DFT results

We ran PBEsol on the (100) WRhPt surface (#107) (thickness t = 11.0 Å) and found that its electronic DOS in a window of about ±0.2 eV centered on the Fermi energy is 0.921 states/eV per atom.

When the (11-20) surface of Nb2SC MAX phase (P63/mmc) (4.9 Å film) is calculated with r2SCAN, the electronic DOS in a window of about ±0.2 eV centered on the Fermi energy is 0.493 states/eV per atom.

We ran r2SCAN on the (001) CmAs surface (#225) (thickness t = 14.5 Å) and found that its electronic DOS in a window of about ±0.2 eV centered on the Fermi energy is 0.075 states/eV per atom, its near-EF spin polarization is 92.65 % and its maximum atom-resolved spin moment is 6.595 μB.

We ran r2SCAN on Ba₄LaO₅ (#79) and found that its electronic DOS in a window of about ±0.2 eV centered on the Fermi energy is 0.211 states/eV per atom.

We ran PBEsol+SOC on the (100) MgInAl surface (#129) (thickness t = 10.8 Å) and found that its electronic DOS in a window of about ±0.2 eV centered on the Fermi energy is 0.529 states/eV per atom.

When the (100) ZnAl surface (#129) (thickness t = 9.8 Å) is calculated with optB88-vdW (remark: doubtful), the electronic DOS in a window of about ±0.2 eV centered on the Fermi energy is 0.300 states/eV per atom.

When the (10-10) AuAg₅ surface (#189) (thickness t = 12.9 Å) is calculated with HSE06, the electronic DOS in a window of about ±0.2 eV centered on the Fermi energy is 0.224 states/eV per atom.

When the (10-10) HfZrSn surface (#189) (thickness t = 20.0 Å) is calculated with HSE06, the electronic DOS in a window of about ±0.2 eV centered on the Fermi energy is 0.477 states/eV per atom.

When the (100) Ti₂IrGe₂ surface (#128) (thickness t = 9.6 Å) is calculated with HSE03, the electronic DOS in a window of about ±0.2 eV centered on the Fermi energy is 0.371 states/eV per atom.

When the (100) CoPt₂Cu surface (#139) (thickness t = 7.6 Å) is calculated with PBEsol, the electronic DOS in a window of about ±0.2 eV centered on the Fermi energy is 1.396 states/eV per atom, the near-EF spin polarization is -60.78 % and the maximum atom-resolved spin moment is 2.012 μB.

We ran r2SCAN+D3(BJ) on the (100) ScPd₆Ga₂ surface (#12) (thickness t = 7.6 Å) and found that its electronic DOS in a window of about ±0.2 eV centered on the Fermi energy is 0.481 states/eV per atom.

We ran vdW-DF-cx on the (110) HfIrCoAl surface (#216) (thickness t = 6.5 Å) and found that its electronic DOS in a window of about ±0.2 eV centered on the Fermi energy is 0.654 states/eV per atom and its maximum atom-resolved spin moment is 0.002 μB.